{"compound": "ZrTiNb4N6", "space_group": "C2", "system": "+1.6% biaxial strain in the (001) plane", "method": "PET-OMAD-S (machine-learned potential)", "strain energy [meV/atom]": 6.244, "mean biaxial stress (tension positive) [GPa]": 5.695}
{"compound": "Fe2Ni5", "space_group": "R-3m", "system": "biaxial ε∥ = +1.5%, (11-20) plane", "method": "EAM (force field)", "strain energy [meV/atom]": 5.381, "mean biaxial stress (tension positive) [GPa]": 4.888}
{"compound": "stannite copper manganese tin sulfide", "space_group": "I-42m", "system": "biaxial ε∥ = +0.75%, (001) plane", "method": "MACE-MPA-0 (machine-learned potential)", "strain energy [meV/atom]": 0.450, "mean biaxial stress (tension positive) [GPa]": 0.463}
{"compound": "orthorhombic tridymite (silicon(IV) oxide)", "space_group": "C2221", "system": "sheared by +3.38% between the [001] and [010] axes", "method": "MACE-MPA-0 (machine-learned potential)", "strain energy [meV/atom]": 2.056, "shearing stress [GPa]": 1.213}
{"compound": "cadmium dichloride", "space_group": "R-3m", "system": "biaxial ε∥ = +2%, (0001) plane", "method": "PBE+D3", "strain energy [meV/atom]": 3.615, "mean biaxial stress (tension positive) [GPa]": 1.284}
{"compound": "In6P3As2Sb", "space_group": "P-4m2", "system": "ε_[110] = -3.6%, uniaxial", "method": "r²SCAN", "strain energy [meV/atom]": 6.199, "uniaxial normal stress (compression negative) [GPa]": -1.817}
{"compound": "GeSi5", "space_group": "P3m1", "system": "biaxial ε∥ = -2%, (0001) plane", "method": "GFN1-xTB (tight binding)", "strain energy [meV/atom]": 10.51, "mean biaxial stress (tension positive) [GPa]": -3.878}
{"compound": "Au2Ag3In3", "space_group": "Pmm2", "system": "ε_[100] = -3%, uniaxial", "method": "PBEsol", "remark": "doubtful", "strain energy [meV/atom]": 3.334}
{"compound": "Sr2HfRuO6", "space_group": "P4/mmm", "system": "biaxial ε∥ = -2.4%, (100) plane", "method": "SevenNet-0 (machine-learned potential)", "strain energy [meV/atom]": 12.76, "mean biaxial stress (tension positive) [GPa]": -6.562}
{"compound": "elemental phosphorus", "system": "2D slab, uniaxially strained by +1.6% along a shortest lattice vector, transverse dimensions unchanged", "method": "PBEsol", "strain energy [meV/atom]": 2.889, "uniaxial stress (tension positive) [N/m]": 1.628}
{"compound": "MgZn3O4", "space_group": "P3m1", "system": "-0.5% biaxial strain in the (0001) plane", "method": "PBEsol", "strain energy [meV/atom]": 0.516, "mean biaxial stress (tension positive) [GPa]": -1.001}
{"compound": "Lu2TaNbO8", "space_group": "P2", "system": "ε_[100] = -2.25%, uniaxial", "method": "MACE-MPA-0+D3(BJ) (machine-learned potential)", "strain energy [meV/atom]": 5.373, "uniaxial normal stress (compression negative) [GPa]": -6.321}
{"compound": "La2Ni2In", "space_group": "P4/mbm", "system": "sheared by +2.25% between the [100] and [001] axes", "method": "MACE-MPA-0 (machine-learned potential)", "strain energy [meV/atom]": 1.244, "shearing stress [GPa]": 0.778}
{"compound": "HfNF", "space_group": "F-43m", "system": "ε_[111] = -2.4%, uniaxial", "method": "PBEsol", "strain energy [meV/atom]": 2.933, "uniaxial normal stress (compression negative) [GPa]": -3.562}
{"compound": "WMoGe2Si2", "space_group": "Cm", "system": "-2% biaxial strain in the (001) plane", "method": "PET-OMat-S (machine-learned potential)", "strain energy [meV/atom]": 17.96, "mean biaxial stress (tension positive) [GPa]": -10.43}
{"compound": "CaPbTi2O6", "space_group": "Pmm2", "system": "ε_[010] = -2.25%, uniaxial", "method": "PBEsol", "strain energy [meV/atom]": 2.655, "uniaxial normal stress (compression negative) [GPa]": -3.006}